Computed values

formula & space group & theory & shear modulus [GPa] & Young's modulus [GPa] \\
\hline
NbCr$_{4}$C$_{3}$ & #166 & r²SCAN & 77 & 198 \\
Fe$_{2}$AlC & #194 & r²SCAN & 112 & 279 \\